Calculated properties

Within r2SCAN+rVV10//rev-vdW-DF2, the elementary step H₂* → 2H* on the Mo(321) surface (remark: the same calculation in rev-vdW-DF2 missed its lab check; it probably has a faster way to split) is found to have a barrier height from the adsorbed reactant to the transition state of 0.01 eV and a saddle-point energy with respect to the gaseous reactant of -0.56 eV.

the reaction RuOF* → RuF* + O* on Ru(0001) precovered with 5.9 N per nm² (1.02 nm² cell) was studied in rev-vdW-DF2 (remark: this method missed its lab check on clean surfaces' barriers), where its barrier height from the adsorbed reactant to the transition state equals 0.14 eV, its reverse activation barrier from the separately adsorbed products equals 0.65 eV and its transition-state energy relative to that on the clean surface, both referenced to the gas phase equals 0.93 eV.

Within rev-vdW-DF2, SiBr₂Cl₂_ads → SiBr₂Cl_ads + Cl_ads on silicon-terminated TiSi₂(111) with the C54 structure (remark: this method missed its lab check) is found to have a barrier height from the adsorbed reactant to the transition state of 0.52 eV and a saddle-point energy with respect to the gaseous reactant of 0.07 eV.

Within r2SCAN+rVV10//rev-vdW-DF2, the dissociation of adsorbed AlF₂ into adsorbed AlF and F on Rh(211) (remark: the same calculation in rev-vdW-DF2 missed its lab check; the slab's lower magnetic state isn't used) is found to have a barrier height from the adsorbed reactant to the transition state of 0.77 eV.

the dissociation of adsorbed SiF₃ into adsorbed SiF₂ and F on Ir(211) was studied in RPBE//rev-vdW-DF2, where its barrier height from the adsorbed reactant to the transition state equals 1.26 eV.

*CH₃C(CH₂)NCHC → *CH₃C(CH)NCHC + *H on CoSi₂(111) (Si-terminated) was studied in optB88-vdW//rev-vdW-DF2 (remark: the same calculation in rev-vdW-DF2 missed its lab check), where its barrier height from the adsorbed reactant to the transition state equals 0.25 eV.

dissociation of adsorbed SiCl₂I into SiCl₂* and I* on Si-terminated t-MoSi₂(112) (tetragonal) was studied in r2SCAN+rVV10//rev-vdW-DF2 (remark: the same calculation in rev-vdW-DF2 missed its lab check), where its barrier height from the adsorbed reactant to the transition state equals 0.20 eV.